## Sr2LaTaO6 (P2_1/c), neutral Sr vacancy defect (Vac(Sr)), calculated in a cell of 40 atoms
PBEsol results
net spin magnetisation per cell: 0.000 μB

## La3CrAlS7 (P6_3), neutral O at an interstitial site (O(i)), calculated in a cell of 24 atoms
r2SCAN results
net spin magnetisation per cell: 8 μB
largest local spin magnetic moment μ_spin: 3.515 μB

## Bi4Si3O12 (I-43d), Ir substituting for Si, 1 in 6
r2SCAN results
net spin magnetisation per cell: 3 μB
largest local spin magnetic moment μ_spin: 1.761 μB

## trirutile Ta2VO6, Ga on the vanadium site (Ga(V)), 1 of 4 replaced
r2SCAN+D3(BJ)-ATM results
remark: not the ground state; doubtful: the moment doesn't fit the electron count, so bands are partly filled on this k-mesh
net spin magnetisation per cell: 9.127 μB
largest local spin magnetic moment μ_spin: 2.186 μB

## GaAl3AsSb3 (P3m1), neutral Sb vacancy defect (Vac(Sb)) (site 3 of 3), calculated in a cell of 32 atoms
r2SCAN+D3(BJ)-ATM results
remark: doubtful
net spin magnetisation per cell: 0.333 μB
largest local spin magnetic moment μ_spin: 0.046 μB

## InGa3TeSe3 (P3m1), Sb on the Se site (Sb(Se)) (site 2 of 3), 1 of 12 replaced
r2SCAN+rVV10 results
remark: doubtful: the moment doesn't fit the electron count, so bands are partly filled on this k-mesh
net spin magnetisation per cell: 0.541 μB
largest local spin magnetic moment μ_spin: 0.052 μB

## CrNi7 (P-6m2), Pd substituting for Ni (site 3 of 3), 1 in 21
PBEsol results
remark: doubtful
net spin magnetisation per cell: 6.961 μB

## Ba3As2O8 (R-3m), H substituting for O (2-fold site), 1 in 16
LDA results
net spin magnetisation per cell: 1 μB

## L12 Ni3Fe, Al on the Ni site (Al(Ni)), 1 of 24 replaced
r2SCAN results
remark: doubtful
net spin magnetisation per cell: 40.32 μB

## CrAsSe (P2_13), neutral H at an interstitial site (H(i)), calculated in a cell of 24 atoms
TASK results
net spin magnetisation per cell: 23.01 μB
largest local spin magnetic moment μ_spin: 3.432 μB

## NaLa2NbO6 (R3), neutral Na-on-La antisite defect (Na(La)) (site 1 of 2), calculated in a cell of 30 atoms
r2SCAN results
net spin magnetisation per cell: 2 μB
largest local spin magnetic moment μ_spin: 0.673 μB

## LaCrS3 (Pnma), Sb on the S site (Sb(S)) (next to 2 Cr), 1 of 24 replaced
BEEF-vdW results
remark: doubtful: the moment doesn't fit the electron count, so bands are partly filled on this k-mesh
net spin magnetisation per cell: 24.78 μB
largest local spin magnetic moment μ_spin: 3.093 μB

## ScAlN2 (P2/m), Cd substituting for Al (site 2 of 2), 1 in 6
LDA results
remark: doubtful
net spin magnetisation per cell: 0.418 μB
largest local spin magnetic moment μ_spin: 0.051 μB

## In2SnMoO8 (Cmmm), neutral Mo-on-In antisite defect (Mo(In)), calculated in a cell of 24 atoms
PBEsol results
net spin magnetisation per cell: 1 μB
largest local spin magnetic moment μ_spin: 0.792 μB

## AcPtI, neutral I-on-Pt antisite defect (I(Pt)) in a sheet, calculated in a cell of 24 atoms
r2SCAN results
remark: doubtful: the moment doesn't fit the electron count, so bands are partly filled on this k-mesh
net spin magnetisation per cell: 0.555 μB
largest local spin magnetic moment μ_spin: 0.022 μB

## CaBi2O4 (C2/m), Zr on the Bi site (Zr(Bi)), 1 of 8 replaced
vdW-DF2 results
remark: doubtful
net spin magnetisation per cell: 0.003 μB
largest local spin magnetic moment μ_spin: 0.001 μB

## Ir2Rh9Co (P4/mmm), neutral B interstitial, 48-atom cell
PBEsol results
remark: not the ground state; doubtful: two programs disagree under PBEsol
net spin magnetisation per cell: 7.53 μB

## Li2BaSiSSe3 (Cm), Cl on the S site (Cl(S)), 1 of 8 replaced
r2SCAN+D3(BJ) results
net spin magnetisation per cell: 1 μB
largest local spin magnetic moment μ_spin: 0.311 μB

## anticotunnite lithium oxide, Cd on the Li site (Cd(Li)) (3-fold site), 1 of 32 replaced
r2SCAN results
net spin magnetisation per cell: 1 μB
largest local spin magnetic moment μ_spin: 0.166 μB

## FrCdCl3 (Pm-3m), Li on the Cd site (Li(Cd)), 1 of 8 replaced
SCAN+rVV10 results
remark: doubtful
net spin magnetisation per cell: 0.999 μB

## K2NaFeO3 (Cmme), As on the O site (As(O)) (next to 1 Fe), 1 of 12 replaced
r2SCAN results
net spin magnetisation per cell: 1 μB
largest local spin magnetic moment μ_spin: 3.692 μB

## Sr2TlInI6 (R3), neutral I interstitial, 30-atom cell
r2SCAN results
net spin magnetisation per cell: 0.996 μB
largest local spin magnetic moment μ_spin: 0.298 μB

## A-type yttrium oxide, Na on the Y site (Na(Y)), 1 of 18 replaced
r2SCAN results
net spin magnetisation per cell: 1.949 μB
largest local spin magnetic moment μ_spin: 0.144 μB

## Cd4Zn2Se5Te (P3m1), Sb on the Se site (Sb(Se)) (site 2 of 5), 1 of 15 replaced
r2SCAN+rVV10 results
remark: doubtful
net spin magnetisation per cell: 0.316 μB
largest local spin magnetic moment μ_spin: 0.060 μB